V2MoF8 (space group C2/m) / r2SCAN+U / net spin moment 0.00 μB/atom
Cs2KMnI6 (space group P-3m1) / r2SCAN+U+rVV10 / net spin moment 0.40 μB/atom